DFT results

Q: What does DFT-PBEsol give for the (10-10) facet of cinnabar-type HgTe (13.0 Å thin film)?
A: The electron affinity is 4.05 eV.
As measured, HgTe (F-43m) has an electron affinity of 5.5 eV.

Task: estimate the vdW-DF-C09 result for the (11-20) surface of TlYS2 [R-3m] (4.0 Å film).
Answer: electron affinity 2.78 eV

Q: What does DFT-PBE give for the (11-20) facet of BaCd2P2 [P-3m1] (4.5 Å thin film)?
A: The electron affinity is 2.92 eV.

Task: estimate the RPBE+D3(BJ) result for the (1 1 0) facet of CsCl-type CsI (19.1 Å thin film).
Answer: electron affinity 1.19 eV
In the lab, CsI (Pm-3m) shows an electron affinity of 0.1 eV.